Within r²SCAN, PtInPb [F-43m] is found to have a bulk elastic modulus of 88 GPa.

InMn4Cu7Ge4Se16 [#1] was studied in HSE06, where its cell volume per atom equals 23.7 Å3/atom.